Calculated properties

crystal	symmetry	case	method	remark	result
cristobalite-like GeSe2	I-42d	Ca on Ge's site	DD-RSH-CAM	a further charge may be stable	maximum stable charge state 0.00 e; lowest stable charge state -2 e
zinc-blende CdS	F-43m	interstitial Li	HSE06	a lower state may be missing; this method missed its lab check	maximum stable charge state 1 e; lowest stable charge state 0.00 e
α-Al2O3	R-3c, no. 167	sulfur substitutional on oxygen	HSE06	-	maximum stable charge state 5 e
GaAl3P4	P-43m, no. 215	carbon substitutional on gallium, ordered phase of the alloy	r²SCAN with HSE06 band edges	this method missed its lab check	maximum stable charge state 1 e; lowest stable charge state -1 e
cubic CdTe	-	molybdenum interstitial defect	HSE06	a lower state may be missing; a charge may not be stable; a further charge may be stable; this method missed its lab check	maximum stable charge state 3 e
tetragonal BaTiO3	-	lanthanum substitutional on titanium	r²SCAN with HSE06 band edges	the perfect host is probably unstable at 0 K; this method missed its lab check	maximum stable charge state 1 e
B-Nb2O5	-	nickel interstitial defect	HSE06	a further charge may be stable; a lower state may be missing; this method missed its lab check	maximum stable charge state 4 e; lowest stable charge state 0.00 e
Al2SbAs	P-4m2, no. 115	iridium substitutional on aluminum, ordered phase of the alloy	r²SCAN+rVV10 with HSE06 band edges	a charge may not be stable	maximum stable charge state 2 e; lowest stable charge state -1 e
stibnite Sb2S3	-	cobalt interstitial defect	HSE06	a lower state may be missing; a further charge may be stable; this method missed its lab check	maximum stable charge state 2 e
α-As2Te3	C2/m, no. 12	manganese interstitial defect	r²SCAN+rVV10 with HSE06 band edges	a lower state may be missing; a further charge may be stable; this method missed its lab check	maximum stable charge state 2 e; lowest stable charge state 0.00 e
YAG (Y3Al5O12)	-	vanadium substitutional on aluminum, substitutional site 16a, coordination number 6 with O ligands, mean bond length at the site 1.92 Å	DD-RSH-CAM	this method missed its lab check	maximum stable charge state 2 e
HfZrO4	P21, no. 4	strontium substitutional on zirconium, ordered phase of the alloy	DD-RSH-CAM	a further charge may be stable	maximum stable charge state 0.00 e; lowest stable charge state -2 e
Al4Sb3As	P-43m, no. 215	boron substitutional on antimony, ordered phase of the alloy	HSE06	a further charge may be stable	maximum stable charge state 0.00 e; lowest stable charge state -2 e
argutite (GeO2)	-	platinum substitutional on germanium	DD-RSH-CAM	-	maximum stable charge state 2 e; lowest stable charge state 0.00 e
luzonite Ga3AlAs4	-	tungsten interstitial defect, ordered phase of the alloy	HSE06	a lower state may be missing; a further charge may be stable; a charge may not be stable; this method missed its lab check	maximum stable charge state 3 e
baddeleyite-type HfO2	-	strontium substitutional on hafnium	DD-RSH-CAM	a further charge may be stable	maximum stable charge state 1 e
hexagonal La2O3	P-3m1	Mg on La's site	r²SCAN with HSE06 band edges	this method missed its lab check	maximum stable charge state 1 e; lowest stable charge state -1 e
FeSi-type RuSi	P213	interstitial Pd	HSE06	a lower state may be missing; a further charge may be stable; this method missed its lab check	maximum stable charge state 0.00 e
cubic BAs	-	platinum substitutional on boron	DD-RSH-CAM	-	maximum stable charge state 1 e; lowest stable charge state -1 e
CuAu-ordered GaAlAs2	-	manganese substitutional on aluminum, ordered phase of the alloy	r²SCAN with HSE06 band edges	this method missed its lab check	maximum stable charge state 1 e; lowest stable charge state -1 e
In3AlAs4	P-43m, no. 215	tellurium substitutional on arsenic, ordered phase of the alloy	DD-RSH-CAM	this method missed its lab check	maximum stable charge state 1 e; lowest stable charge state 0.00 e
tetragonal PbTiO3	P4mm, no. 99	molybdenum interstitial defect	HSE06	a lower state may be missing; a further charge may be stable; this method missed its lab check	maximum stable charge state 6 e; lowest stable charge state 0.00 e
rhombohedral YOF	R-3m, no. 166	arsenic substitutional on fluorine	DD-RSH-CAM	a further charge may be stable	maximum stable charge state 6 e
orthorhombic PbZrO3	-	germanium substitutional on lead, 4-fold oxygen-coordinated 4g site, mean bond distance 2.50 Å	HSE06	-	maximum stable charge state 2 e
InAlP2	P-4m2, no. 115	nitrogen interstitial defect	DD-RSH-CAM	a lower state may be missing; this method missed its lab check	maximum stable charge state 1 e; lowest stable charge state -1 e
GaAlSb2	P-4m2, no. 115	oxygen substitutional on antimony, ordered phase of the alloy	HSE06	this method missed its lab check	maximum stable charge state 1 e; lowest stable charge state -1 e
Zn2SnO4	P4122	As on O's site, on the 8d site with 3 Zn + 1 Sn neighbours at a mean 2.04 Å	HSE06	a lower state may be missing; a charge may not be stable; the carriers may be the host's own; not checked against measurements	maximum stable charge state 7 e
β-YF3	-	phosphorus interstitial defect	r²SCAN with HSE06 band edges	a lower state may be missing; a further charge may be stable	maximum stable charge state 5 e
distorted-rutile NbO2	I41/a, no. 88	sodium interstitial defect	HSE06	a lower state may be missing; this method missed its lab check	maximum stable charge state 1 e; lowest stable charge state 0.00 e
Zn4SeS3	P-43m, no. 215	antimony substitutional on zinc, ordered phase of the alloy	HSE06	a charge may not be stable	maximum stable charge state 3 e
Al7BN8	Cm, no. 8	gold interstitial defect, ordered phase of the alloy	HSE06	a lower state may be missing; this method missed its lab check	maximum stable charge state 1 e
GaAl7N8	Cm, no. 8	palladium substitutional on aluminum, ordered alloy, Wyckoff position 2a, coordinated by 4 N at an average distance of 1.90 Å	r²SCAN with HSE06 band edges	-	maximum stable charge state 2 e; lowest stable charge state -3 e